Simulation summary

MACE-MPA-0 (machine-learned potential) predicts that Hf2BiSb3 (space group Fmm2) has a bulk modulus of 90 GPa.